formula & space group & system & method & remark & γ_surf [J m⁻²] \\
\hline
tetragonal manganese distannide (MnSn2) & #140 & (211) slab & r2SCAN meta-GGA & - & 0.75 \\
cubic TaZr3N4 (310) & #221 & - & GGA-PBEsol & - & 2.04 \\
CuAl2-type dichromium boride (110) & - & no spin & r2SCAN meta-GGA & - & 4.12 \\
orthorhombic W2NbRbO9 (110) & #35 & another cut & r2SCAN meta-GGA & may be polar & 1.68 \\
tetragonal Cu24PtZr6Li5 (001) & #115 & - & GGA-PBEsol & - & 1.55 \\
hexagonal Cu3Mg2Si (10-11) & #194 & - & r2SCAN meta-GGA & - & 1.51 \\
hexagonal NbKSe2 (0001) & #194 & - & r2SCAN+rVV10 & may be polar & 1.09 \\
monoclinic barium hexathiohypodiphosphate (Ba2P2S6) & #14 & (010) slab & r2SCAN+rVV10 & - & 0.45 \\
Li3Ta8Ir8Al3Sn5 & R3m & (11-20) surface & r2SCAN meta-GGA & - & 2.32 \\
hexagonal GaFe3Si2 (0001) & #191 & - & r2SCAN meta-GGA & - & 2.04 \\
CuMg2AlS4 & Pmn21 & (120) surface & r2SCAN meta-GGA & - & 0.58 \\
scheelite-type barium tungstate (112) & - & - & r2SCAN meta-GGA & - & 0.53 \\
Co3Ru & P-6m2 & (0001) surface & r2SCAN meta-GGA & - & 2.23 \\
hexagonal Sn4Hf5 (11-22) & #193 & - & r2SCAN meta-GGA & - & 1.37 \\
cubic Bi12Ir4Ba (100) & #204 & - & r2SCAN+rVV10 & - & 0.77 \\
orthorhombic Al2CuCsTe4 (100) & #46 & - & r2SCAN+rVV10 & - & 0.20 \\